DFT results

Compound, Space group, System, Method, Remark, Result
Nb substituting for one Co atom at a depth of 2.1 Å in Al/Co-terminated CoAl(110), -, -, BEEF-vdW on rescaled rev-vdW-DF2 geometries, "the same calculation in rev-vdW-DF2 missed its lab check on pure metals; run without spin, though it may be magnetic", "substitution energy (Nb taken from solid Nb, Co returned to ferromagnetic solid Co) 1.36 eV; segregation energy (from the like site 4.1 Å deep, negative if this site is favored) -1.33 eV"
clean (111) surface of gold, -, "etch step SF6(g) → F (on 2 Au) + SF5 (on 2 Au), where the SF5 is held only through its F, with no bond from its S to the surface (SF6 breaking its S-F bond), cell area 1.16 nm²", r²SCAN+rVV10, not checked against measurements; a higher saddle may lie on the way; the saddle covers only a later part of the step; the saddle covers only part of the step; the saddle may be that of another motion, reverse barrier 0.08 eV
monoclinic (P21/c) ZrO2 with Ca on 6.25% of the cation sites and Nb on 12.5% of the cation sites, -, "stress-free, one quasi-random Zr26Nb4Ca2O64 cell", LDA, -, mean static permittivity (at fixed strain) 20.6; lowest principal static permittivity (at fixed strain) 16.6; middle principal static permittivity (at fixed strain) 21.6; highest principal static permittivity (at fixed strain) 23.6
ordered Hf0.5Zr0.5O2, "Pc, no. 7", "complex formed by tungsten at the hafnium position and scandium at the hafnium position (W_{Hf}–Sc_{Hf}), polar orthorhombic phase, Hf and Zr in alternate (001) planes, charge 0, spin 1/2, about C1 symmetry, nucleus: Zr with 7 O at 2.03 to 2.27 Å, 3.41 Å from the atom with the most spin", PBEsol on HSE06 geometries, -, net spin on the atom (in its Voronoi cell) 0.014 electrons
Cu on the Si site at the coincidence interface between tetragonal MoSi2(110) and N-terminated TiN(111), -, "areal solute density 1/0.71 nm⁻², commensurate 4:9 surface cells, θ = 0.1°, ε(TiN) = 0.9%, 0.6%", r2SCAN, "not checked against measurements; an idealized interface, with no sites tried inside the TiN; the fracture surfaces are metastable", free-surface segregation energy from a substitutional site in bulk MoSi2 (negative if bound) (solute on the MoSi2 fracture surface) -0.74 eV
atomic N adsorbed on bare monoclinic ZrO2(001), -, coverage 0.93 per nm², r²SCAN+rVV10, "distant slab atoms move, so it may depend on the cell's size; the surface is metastable, as it has a lower form; a bond of the surface opens", shortest bond from adsorbate N to surface Zr 2.22 Å; shortest bond from adsorbate N to surface O 1.33 Å
wurtzite gallium mononitride, "P6_3mc, no. 186", "complex formed by a nitrogen interstitial and boron at the gallium position (N_{i}–B_{Ga}), charge +3, Cs symmetry, local vibrational mode: the 4th highest of 13", r2SCAN, -, isotope shift of the harmonic wavenumber (¹⁵N in place of ¹⁴N at the defect's N) -1.2 cm-1; isotope shift of the harmonic wavenumber (¹⁰B in place of ¹¹B at the defect's B) 21.9 cm-1
the gas-phase insertion TiBr4 + GeH2 → Ti(GeH2Br)Br3, -, -, PW6B95-D3(BJ)//ωB97X-D3(BJ), the same calculation in ωB97M-V missed its lab check on activation energies, "activation enthalpy at 298 K (from separated reactants, singlet path) -32.2 kJ/mol"
oxygen vacancy near the Si4O5N2/Si(001) interface, -, "within non-crystalline Si4O5N2, 4.7 Å from interface no. 1", r2SCAN, one site in one model; the defect moves or rebonds away from this site; its rebonding leaves an atom further out short of a bond; the same calculation in HSE06 missed its lab check, transition level above valence band of Si (+1/0) 0.10 eV
alpha-quartz SiO2, P3221, "B on Si's site next to interstitial K, charge +1, spin 1/2, about C1 symmetry, nucleus: K with 7 O at 2.44 to 2.93 Å, part of the defect, 2.44 Å from the atom with the most spin", PBEsol on HSE06 geometries, -, quadrupole coupling eQVzz/h of ³⁹K 3.67 MHz; net spin on the atom (in its Voronoi cell) -0.001 electrons
monoclinic hafnium(IV) oxide, "P2_1/c, no. 14", "complex formed by lithium at an interstitial site and nitrogen at the oxygen position (Li_{i}–N_{O}), charge +1, spin 1/2, on the O site with 3 Hf at a mean 2.08 Å, about C1 symmetry, nucleus: Hf with 6 O at 2.05 to 2.24 Å and 1 N at 2.14 Å, 2.14 Å from the atom with the most spin", PBEsol on HSE06 geometries, this charge is never the stable one; the isotropic part lacks core polarization, isotropic ¹⁷⁷Hf hyperfine coupling a -8.75 MHz; axial ¹⁷⁷Hf hyperfine coupling b (A∥ = a + 2b) 1.42 MHz
Al2Lu, "Fd-3m, no. 227", "one extra Lu atom, kick-out configuration on an Al site", PBEsol + dilute-defect thermodynamics, not checked against measurements; may not be converged with the cell's size, effective formation energy at low temperature (stoichiometric crystal) 4.66 eV